r²SCAN predicts that the (011) surface of KClO3 (Pnma) (ending in O over O and Cl, from the bulk band edges) has an ionization potential (IP) of 6.88 eV.
r²SCAN gives a (1 1 0)-oriented surface of Cu₂ZnSiTe₂Se₂ (C2, no. 5) (half a layer of Zn termination above Se, from the bulk band edges) an ionization potential (IP) of 5.17 eV.